PbSrBa₂S₄ (Imma, no. 74) was studied in r²SCAN+rVV10, where its me* equals 0.54 m₀.
Within r²SCAN, Ga₂InTi₅ (I4/mcm, no. 140) is found to have a Ti 3d projected DOS at the Fermi level (states/eV per Ti atom) of 0.73, an In 5s projected DOS at the Fermi level (states/eV per In atom) of 0.005, an In 5p projected DOS at the Fermi level (states/eV per In atom) of 0.13, a Ga 4s projected DOS at the Fermi level (states/eV per Ga atom) of 0.008 and a Ga 4p projected DOS at the Fermi level (states/eV per Ga atom) of 0.13.
Within r²SCAN, tantalum digermanide (P4/nmm, no. 129) is found to have a DOS at the Fermi level (SOC included) of 0.34 per eV per atom.
CoSr₂TeO₆ (P1̄, no. 2) was studied in r²SCAN+U, where its me* equals 0.43 m₀.